DFT results

Compound	Space group	Case	Method	Remark	Result	measured
WMoSi4	Cmmm	(100) surface, 6.8 Å film	PBEsol	doubtful: it includes the strain energy of another functional's geometry	surface energy per unit area 2.5 J/m^2	-
C1 Ge2 Si5 Sn2	Imm2, No. 44	-	r2SCAN	doubtful: it includes the strain energy of another functional's geometry	ΔE_mix vs. Imm2 Si5Ge3Sn2 and Imm2 Si5C3Sn2 -3.022 meV/atom	-
Be (11-20)	P63/mmc, No. 194	3.4 Å film	PET-OMAD-S (machine-learned potential)	-	surface energy per unit area 2.3 J/m^2	Be (hcp, P63/mmc): mean surface energy 1 J/m²
B27 TiSi	-	-	LDA	-	N(E) within ~0.2 eV of EF 0.302 states/eV per atom	-
L12 Fe3Pd (1 1 1)	-	8.6 Å film	MACE-MPA-0 (machine-learned potential)	-	surface energy per unit area 1.7 J/m^2	-
Ta3 W4	R3, No. 146	neutral W_Ta, 35-atom cell, W-rich	r2SCAN	-	formation energy -0.3 eV	-
PbSb2O6-type CaSb2O6 (11-20)	-	10.5 Å film	PBE	-	ionisation energy 7.1 eV	-
Cd5 Se4 Te1 (1 0 0)	I-4m2, No. 119	6.7 Å film	TPSS	-	electron affinity 4.0 eV	-
C1 Nb1	P63/mmc, No. 194	-	LDA	doubtful: it includes the strain energy of another functional's geometry	E_form -0.4 eV atom⁻¹	C1 Nb1 (Fm-3m): formation enthalpy -140.7 kJ/mol (298 K)
Ge3 V1	Pm-3n, No. 223	neutral antisite vanadium on the germanium sublattice, 32-atom cell	PBEsol	doubtful	average outward relaxation of the first-neighbor shell around the defect -0.067 Å; greatest distance moved by any host atom 0.200 Å	-
As1 Nb1 P1 Ta1 (1 0 0)	Imm2, No. 44	10.1 Å film	PBE	-	average nearest-neighbor distance ⟨dNN⟩ 2.509 Å; film thickness (nucleus to nucleus) 8.805 Å; shortest interatomic contact 2.379 Å	-
Ag1 Al2 Cu1	P-6m2, No. 187	-	PBEsol	-	second-order elastic constant C13 78.08 GPa; second-order elastic constant C33 215.2 GPa; second-order elastic constant C44 38.39 GPa; ν_VRH 0.336; aggregate compressional wave velocity VP 5.191 km s⁻¹; polycrystalline transverse sound velocity 2.580 km s⁻¹	-
Al2 As3 Ga4 P3	P1, No. 1	-	PBEsol	-	mean atomic volume 21 A^3/atom	-
Mo1 Se4 W1	Pmma, No. 51	isolated sheet, 2 layers	optB86b-vdW	-	electron affinity 4.1 eV	-
C2 Ge3 Si3 Sn2 (11-20)	R3m, No. 160	5.6 Å film	r2SCAN	-	average nearest-neighbor distance ⟨dNN⟩ 2.141 Å; film thickness (nucleus to nucleus) 4.951 Å; shortest interatomic contact 1.577 Å	-
Pd4 S5 Te3	R3, No. 146	-	PBE	-	theoretical band gap 0.0 eV	-
Mo2 W3 (0 1 0)	Fmmm, No. 69	6.8 Å film	PBE	-	average nearest-neighbor distance ⟨dNN⟩ 2.691 Å; film thickness (nucleus to nucleus) 4.351 Å; shortest interatomic contact 2.689 Å	-
Fe2P-type Pt2Ge (10-10)	P-62m, No. 189	17.7 Å film	PBEsol	-	work function 5.1 eV	-
Bi1 Ga1 O3	R32, No. 155	-	SevenNet-0 (machine-learned potential)	-	mean atomic volume 13 A^3/atom	-
Fe1 O6 Pb2 Ru1	Fm-3m, No. 225	-	PBE	not the ground state	spin polarization P close to the Fermi level 26.19 %; maximum local spin moment 3.825 Bohr magnetons	-
Pt2SSe2Te	Cm	Cl substituting for S, 1 in 6	r2SCAN	-	N(E) within ~0.4 eV of EF 0.271 states/eV per atom	-
VMoN2	P63/mmc	(10-10) surface, 9.7 Å film	PBE	-	work function 4.6 eV	-
ScAlN2	P4/mmm	(110) surface, 6.4 Å film	r2SCAN	-	ionisation energy 3.7 eV	-
Al4 As8 In6 P1 Sb1	P1, No. 1	-	PBEsol+D3(BJ)	-	effective mass of electrons 0.04 m0	-